Simulation summary

harmonic transition-state theory on rev-vdW-DF2 predicts that the reaction HfCpCl2* → HfCl2* + (Cp)* on Hf/N-terminated HfN(100) (remark: this method missed its lab check on barriers; a much lower path may exist; DFT didn't follow the whole path) has a lg(k_fwd/s⁻¹) at 200 °C of -1.3, a lg(k_fwd/s⁻¹) at 300 °C of 1.1, a lg(k_fwd/s⁻¹) at 400 °C of 2.9 and a log10 of the reverse rate coefficient in s⁻¹ per surface site at 300 °C, for unit coverages of the reacting species of 3.5.
rev-vdW-DF2 gives the reaction AlH3(N(CH3)3)* → AlH2(N(CH3)3)* + H* on Rh(111) precovered with 1.9 acac per nm² (1.57 nm² cell, acac: acetylacetonate) (remark: this method missed its lab check on clean surfaces' barriers; the clean surface's cell may differ in width; the top lies below the separated reactants or products) a ΔETS relative to the clean surface (gas-phase reference for both) of 0.28 eV.